First-principles data

1. Ba1 O4 Pb3 (P-62c), Va(O)⁰, O-rich growth conditions: r²SCAN+rVV10 formation enthalpy 3.62 eV
2. antifluorite rubidium selenide: HSE06 hybrid DFT calculated min. direct gap 2.96 eV, calculated E_gap with SO coupling 2.57 eV, ρ 3.16 g/cm^3, ΔE vs. competing phases -182 meV per atom [experimental value: density = 3.16 g/cm³ (cubic)]
3. (100) Bi2 Pd3 Sr1 surface (C2/m): r2SCAN meta-GGA E_vac − E_F 3.96 eV
4. CuAl2-type Ta2Ni (I4/mcm): r2SCAN meta-GGA total magnetic moment per atom 0.00 μB/atom
5. Al4 Mo1 (Cm): r2SCAN meta-GGA calculated E_g 0.00 eV
6. strontium germanate (P2_12_12_1): r2SCAN meta-GGA ρ 4.61 g/cm^3, ΔE vs. competing phases 38 meV per atom, cohesive energy 5.32 eV per atom [experimental value: SrGeO3 (triclinic, P-1): density = 4.47 g/cm³ (direct density measurement)]
7. (110) Al1 Be1 Ir2 surface (Fm-3m): r2SCAN meta-GGA surface formation energy 2.66 J/m²
8. MgCuZn (Imma): r2SCAN meta-GGA ΔE_f -0.21 eV per atom
9. (20-21) 413 MAX phase AlTi4N3 surface: DFT (PBEsol) surface formation energy 2.42 J/m²
10. Br4 Na1 Sb1 (P2/c), Va(Br)⁰: r²SCAN+rVV10 total magnetic moment change ΔM upon vacancy formation 1 μ_B
11. Li3Zn2SbO6 (C2/m): HSE06 hybrid DFT calculated min. direct gap 4.71 eV
12. (20-1) niobium pentoxide surface (C2/m): the study of adsorption in HSE06 (starting from r²SCAN's structures) energy of adsorption of OH from the Heyd–Scuseria–Ernzerhof (HSE06) functional 2.00 eV
13. (110) β-Mn-type W3Al2C surface: r2SCAN meta-GGA surface formation energy 2.17 J/m²
14. (110) Ir1 Nb1 Ta2 surface (Fm-3m): r2SCAN meta-GGA (remark: on (110), O next to Nb and Ta, H to Ir and Ta) energy barrier for H2O dissociation from the molecularly adsorbed state (r²SCAN) 0.21 eV, r2SCAN dissociative adsorption energy of H2O (adjacent fragments) -2.51 eV, H2O dissociation TS energy (r2SCAN) -0.617 eV
15. (201) Nb2 Si2 Ta1 surface (P4/mbm): r2SCAN meta-GGA E_vac − E_F 4.52 eV
16. Al3 Os1 Ta2 (P6_3/mmc): r2SCAN meta-GGA ρ 11.44 g/cm^3, ΔE vs. competing phases -3 meV per atom, cohesive energy 6.27 eV per atom, density of states at the Fermi energy 0.55 per eV per atom
17. Hf2ZrSi2 (Pmc21): r2SCAN meta-GGA ΔE_f -0.88 eV per atom
18. Ba1 O12 Sr3 Zr4 (P4/mmm): r2SCAN meta-GGA O vacancy formation energy E_vac at the surface 6.09 eV
19. cobalt antimonate (P-31m): r²SCAN+U ρ 6.32 g/cm^3, ΔE vs. competing phases 82 meV per atom
20. (001) Ag2 Ge1 Te4 Tl2 surface (Ibam): r2SCAN meta-GGA ionization energy 4.11 eV
21. LiSr2Cu2O2Se2 (I4/mmm): r²SCAN+rVV10 ρ 5.52 g/cm^3, ΔE vs. competing phases 97 meV per atom, cohesive energy 4.39 eV per atom, density of states at the Fermi energy 0.45 per eV per atom
22. CZTS (I-4): the study of doping limits (r²SCAN, against HSE06's band edges) n-type doping limit below the CBM 0.47 eV, E_pin(p-type) − E_VBM 0.21 eV, lower of the two doping limits, each measured into the gap from its band edge 0.21 eV
23. Zr6Sb2N (C2/m): DFT (PBEsol) weighted surface energy γ̄ (Wulff shape) 1.659 J/m², Wulff area fraction of the main facet family 30 %, flatness of the equilibrium crystal shape 1, elongation of the equilibrium morphology 1.12, sphericity of the equilibrium crystal shape 0.95, ΔE_f (5 nm particle) -0.642 eV per atom
24. Sr6Nb2O11 (P1), (1-11) surface: r2SCAN meta-GGA (remark: may be polar) surface formation energy 1.11 J/m²